At the r2SCAN meta-GGA level, AuHg2GaSe3S (Cm, monoclinic) shows a computed band gap E_g of 0.00 eV. At the HSE06 hybrid DFT level, Ba2RhZnSe6 (Fm-3m, cubic) shows a computed band gap E_g of 0.00 eV. At the DFT-LDA level, TiNi3Ge2 (P63/mmc, hexagonal) shows a computed band gap E_g of 0.00 eV. According to GW (G₀W₀@PBE), ordered Cs0.5Rb0.5Br0.5I0.5 (P4/mmm, tetragonal) (-3% uniaxial strain parallel to [100]) has a computed band gap E_g of 5.96 eV. At the r2SCAN+D3(BJ) level, AsS (C2/c) shows a computed band gap E_g of 1.88 eV. In the lab, AsS (α-realgar, P21/c) shows a band gap of 2.4 eV. According to r2SCAN0, AuAlSTe (I212121, orthorhombic) has a computed band gap E_g of 2.01 eV. At the HISS level, C7H6N2S8 (C2, monoclinic) (remark: doubtful: a missing or small moment may come from starting with too little spin, or none) shows a computed band gap E_g of 0.00 eV. According to HSE06 hybrid DFT, Mg6GeO8 (Fm-3m, cubic) (+1.6% biaxial strain in (001), no Poisson relaxation) has a computed band gap E_g of 5.98 eV. According to DFT-LDA, Cu3In2Sb (Amm2, orthorhombic) has a computed band gap E_g of 0.00 eV. According to vdW-DF2, carbon tetrafluoride (CF4) (C2/c, monoclinic) (at 2 gigapascals) has a computed band gap E_g of 9.18 eV. At the N12-SX level, CsNa2VSe4 (I-42m, tetragonal) shows a computed band gap E_g of 2.06 eV. According to HSE06+D3(BJ), ordered SnS0.2SeTe0.8 (P3m1, trigonal) (+2% (0001) biaxial strain) has a computed band gap E_g of 0.00 eV.